Simulation summary

Compound & Space group & System & Theory & Remark & Result \\
\hline
reduced-density amorphous InGaZnO4 (ρ = 5.53 g cm⁻³) & - & O atom (bonded to 1 In, 1 Ga and 1 Zn; 3.26 Å from the defect) at an O vacancy (charge +2; the missing O was bonded to 1 In, 1 Ga and 1 Zn; nearest metals Zn at 2.4 Å, In at 2.5 Å, Ga at 2.7 Å, Zn at 3.0 Å and In at 3.2 Å) & LAK on r2SCAN geometries & such values missed their lab check; a learned potential made the glass & ¹⁷O quadrupole coupling constant (C_Q) 5.22 MHz \\
dissociative electron capture by gaseous SiHBr3 to give SiHBr2⁻ and atomic bromine & - & - & PBE0-D3(BJ)//ωB97X-D3(BJ) & not checked against measurements & thermochemical reaction threshold ΔE(0 K) 1.36 eV \\
SiH2BrI → SiH2Br + I (gas phase) & - & - & CCSD(T)//ωB97X-D3(BJ) & not checked against measurements & 0 K bond dissociation energy 3.08 eV \\
amorphous SiOCN with 11 at.% H (Si40O40N18C10H14 model) & - & one Kr atom, bottleneck in one cell, ring of 9 Si + 6 N + 3 O, center 1.64 Å from the closest atom of the pristine glass, closest contact d(Kr–H) = 2.42 Å & transition-state theory on r2SCAN+rVV10 & not checked against measurements; the glass is a bond-switching model; uncertain by an order of magnitude or more; a real film may be far more permeable & base-10 logarithm of the gas permeability of that cell in mol/(m·s·Pa) at 200 °C in the dilute limit -30.8; base-10 logarithm of the gas permeability of that cell in mol/(m·s·Pa) at 400 °C in the dilute limit -25.9 \\
polar orthorhombic hafnium dioxide & Pca21 & tungsten incorporated on the hafnium sublattice & DD-RSH-CAM & - & zero-phonon energy for electron capture at a centre of charge +2 3.57 eV; E_rel (e⁻ capture at q = +2) 0.98 eV; average phonon energy ⟨ħω⟩ for electron trapping at a defect of charge +2 82 meV; lower limit of the Huang-Rhys parameter for electron capture at q = +2 12.0; classical barrier for electron capture by multiphonon emission at a center of charge +2 1.71 eV; free-to-bound emission peak (radiative electron capture, initial q = +2) 2.59 eV \\
adsorbed [Ru(acac)3] on the (10-15) surface of ruthenium & - & acac: acetylacetonate & detailed balance with unit sticking on rev-vdW-DF2 & this method missed its lab check on binding energies & log10 k_des(200 °C) in s⁻¹ -37.5; log10 k_des(300 °C) in s⁻¹ -27.0; log10 k_des(400 °C) in s⁻¹ -19.7 \\
zinc blende boron nitride & - & arsenic incorporated on the nitrogen sublattice, uncharged & HSE06 & - & As-B bond length (4 nearest B atoms) 1.81 Å; radial force constant kr between As and each of its 4 nearest B neighbours 27.6 eV/Å² \\
β-silicon nitride & - & selenium incorporated on the nitrogen sublattice, N site, CN = 3 (Si), d_avg = 1.73 Å, M = 1 μB (q = 0), 0 μB (q = -1) & DD-r2SCAN & one charge is never the lowest (negative U) & configuration-coordinate difference ΔQ between the q = 0 and q = -1 equilibrium geometries 2.22 amu^½ Å; maximum ionic displacement between the 0 and -1 charge states 0.38 Å \\
appearance of Cl⁺ from gaseous OsCl4 under electron impact (co-products: OsCl3 + 2 e⁻) & - & - & PBE0-D3(BJ)//ωB97X-D3(BJ) & not checked against measurements; a ground state's spin is unsure & thermochemical reaction threshold ΔE(0 K) 15.87 eV \\
a-In-Ga-O (cation ratio In:Ga = 3:1) & - & In atom (bonded to 6 O; 2.95 Å from the defect) at an O vacancy holding two H (charge +2; as one H on metal and a hydroxyl; the missing O was bonded to 1 In and 2 Ga; nearest metals Ga at 1.7 Å, Ga at 2.2 Å, In at 2.4 Å, In at 3.2 Å and Ga at 3.4 Å) & LAK on r2SCAN geometries & such values missed their lab check, which had only other elements; a learned potential made the glass; includes a lasting rearrangement of the glass & ¹¹⁵In nuclear quadrupole coupling constant (C_Q) -275 MHz \\
gaseous Ni(CO)(PH3) & - & name: carbonyl(phosphine)nickel & ωB97M-V//ωB97X-D3(BJ) & - & contribution of nickel 3d atomic orbitals to the molecular orbital that loses an electron on vertical ionization 73 %; contribution of nickel 4s atomic orbitals to the molecular orbital that loses an electron on vertical ionization 23 %; √⟨r²⟩ of the orbital emptied upon vertical ionization 1.1 Å \\
beryllium–tin neutral-atom pair in isolation & - & lowest-energy electronic solution found, head-on encounter, energy as ECM & scalar-relativistic PBE0 & not checked against measurements & r_min(E = 1000 eV) 0.3685 Å; r_min(E = 3000 eV) 0.2299 Å \\